Computed values

orthorhombic Al3Pt5 in Cmmm by PET-OMAD-S (machine-learned potential) => bulk modulus 209 GPa
Cd7S2Se2Te3 in R3m by Stillinger-Weber (force field) => bulk modulus 49 GPa
2H-AlAuO2 by GGA-PBEsol => bulk modulus 192 GPa
tetragonal EuFLiS in P4/nmm by SevenNet-l3i5 (machine-learned potential) => bulk modulus 56 GPa
triclinic Hg4S3Se3Zn2 in P1 by Stillinger-Weber (force field) => bulk modulus 66 GPa
CaSn in Cmcm by GGA-PBEsol => bulk modulus 42 GPa
tetragonal In2La5N2Y in I4/mmm by GGA-PBEsol => bulk modulus 74 GPa
rhombohedral Al6InSb7 in R3m by PET-OMat-S+D3(BJ) (machine-learned potential) => bulk modulus 52 GPa
trigonal Br6CdCsIn in P312 by MACE-MPA-0 (machine-learned potential) => bulk modulus 12 GPa
rhombohedral Hf2PtW3 in R-3m by GGA-PBEsol => bulk modulus 236 GPa
tetragonal AgK4O2RbTe in P4/mmm by GGA-PBEsol => bulk modulus 24 GPa
rhombohedral AlIn4PSb4 in R3m by r²SCAN => bulk modulus 48 GPa
hexagonal HI2La in P63/mmc by optB88-vdW => bulk modulus 24 GPa
rhombohedral CdMg2O4Zn in R3m by MACE-MPA-0 (machine-learned potential) => bulk modulus 149 GPa
L12 TiNi3 in Pm-3m by PET-OMat-S (machine-learned potential) => bulk modulus 194 GPa
tetragonal HfO8PbSi2 in I-4m2 by PET-OMat-S (machine-learned potential) => bulk modulus 170 GPa